formula, symmetry, system, theory, remark, specific surface energy [J m⁻²]
AgF2, I4/mcm, "(100) surface, 8.3 Å film", HISS+SOC, doubtful: it includes the strain energy of another functional's geometry, 0.2
NbWO4(110), I4_1md, 4.9 Å slab, r²SCAN+rVV10, -, 1.7
GaAlAsSb, Pmm2, "(100) surface, 10.5 Å film", MACE-MPA-0 (machine-learned potential), -, 0.5
Zn3Se2Te(010), Cc, 18.4 Å slab, DFT-LDA, doubtful: it includes the strain energy of another functional's geometry, 0.4
MgPbSnS3(11-20), P3m1, 7.9 Å slab, GGA-PBEsol, -, 0.4
VPd2Cu(110), P4/mmm, 5.8 Å slab, HSE, doubtful: it includes the strain energy of another functional's geometry, 1.7
CsInBr3(10-10), R-3, 7.0 Å slab, r²SCAN, -, 0.1
MgHf2Ni2, P4/mbm, "(100) surface, 7.2 Å film", MACE-MPA-0 (machine-learned potential), -, 1.6
Nb2VMo(110), F-43m, 6.7 Å slab, WC, doubtful: it includes the strain energy of another functional's geometry, 2.7
CoPt(001), P4/nmm, 21.7 Å slab, MACE-MPA-0 (machine-learned potential), -, 1.5
La2PdCu(010), Amm2, 7.9 Å slab, r²SCAN, -, 1.0
Hf2Pt3(001), I4/mmm, 21.8 Å slab, HSE, doubtful: it includes the strain energy of another functional's geometry, 2.3